Ir(111), with a quarter layer of O in fcc hollows (2×2), surface Ir atom (bonded to O and 9 Ir, and to O of the adsorbate; 1.2 Å below the adsorbate-free surface's top heavy atom; one of 4 alike) beside reacted O3 (split into O2 (on Ir) and O (on Ir)), coverage 0.98 per nm²
functional: r2SCAN on r2SCAN+rVV10 geometries
remark: other products may be lower
Bader charge of Ir (ground state): 0.46 e
Bader charge of Ir (with the core hole, counting its charge): 0.28 e
range of the initial-state Ir 4f7/2 shifts over the like atoms (highest less lowest): 0.05 eV